Simulation summary

Formula	Case	Theory	Force on MoF at 158.82 fs (positive back toward the surface) [eV/Å]	Force on MoF at 211.13 fs (positive back toward the surface) [eV/Å]	Force on MoF at 279.78 fs (positive back toward the surface) [eV/Å]
initially bare Mo(110), then modified (added F: 7.2 per nm²)	recoil ejection of MoF from the surface, kick along the outward normal to the group MoF as a whole with ligands that it shared with its neighbours, which has 10 Mo-Mo, 1 Mo-F and 2 F-Mo bonds to the surface and whose Mo lies 1.40 Å below the highest atom, 0.84 nm² cell at 0 K, one trajectory after a recoil of 9.206 eV	r2SCAN molecular dynamics	0.80	0.52	0.24